amorphous La61Hf34Ta5 oxide | r2SCAN+rVV10 (remark: a learned potential made the glass) | ⟨Z*⟩ of Hf 4.85 e | ⟨Z*⟩ of La 4.19 e | ⟨Z*⟩ of O -2.60 e | ⟨Z*⟩ of Ta 5.62 e
amorphous silicon-nitrogen (56 at.% Si and 44 at.% N, ρ = 2.608 g/cm³) | r2SCAN+rVV10 (remark: a learned potential made the glass) | ⟨Z*⟩ of N -2.88 e | ⟨Z*⟩ of Si 2.26 e
amorphous Ge0.34Sb0.34Se0.32 | r2SCAN+rVV10 (remark: a learned potential made the glass) | ⟨Z*⟩ of Ge 1.52 e | ⟨Z*⟩ of Sb 0.74 e | ⟨Z*⟩ of Se -2.47 e
amorphous aluminum silicon oxynitride (Al0.8Si0.2O0.64N0.64) | r2SCAN+rVV10 (remark: a learned potential made the glass) | ⟨Z*⟩ of Al 2.69 e | ⟨Z*⟩ of N -2.32 e | ⟨Z*⟩ of O -2.01 e | ⟨Z*⟩ of Si 3.06 e